According to r²SCAN, UNi4P2 (P4_2/mnm, No. 136) has a U-projected spin moment magnitude from a calculation with spin-orbit coupling of 1.61 Bohr magnetons. According to r²SCAN+U+rVV10, NaTiI4 (P2/m, No. 10) has a Ti-projected spin moment magnitude from a calculation with spin-orbit coupling of 0.98 Bohr magnetons and a total spin magnetic moment with spin-orbit coupling of 1.01 μB per formula unit. According to r²SCAN, Na4HgPu3S8 (R-3m) has a Pu-projected spin moment magnitude from a calculation with spin-orbit coupling of 4.32 Bohr magnetons and a total spin magnetic moment with spin-orbit coupling of 13.54 μB per formula unit. At the r²SCAN+U level, CsLiNpBr6 (P-31c, No. 163) shows a Np-projected spin moment magnitude from a calculation with spin-orbit coupling of 2.84 Bohr magnetons and a total spin magnetic moment with spin-orbit coupling of 2.88 μB per formula unit.